Calculated properties

| compound | space group | method | result |
|---|---|---|---|
| Ga3O4F | P-3 | r2SCAN+rVV10 | mass density 6.03 g/cm³; signed distance to the hull of all other phases (positive above) 24 meV/atom; cohesive energy (E_coh) 4.89 eV/atom |
| Ti3Pt2C2 | P2/m | DFT (r2SCAN) | mean atomic volume 12.6 Å^3/atom |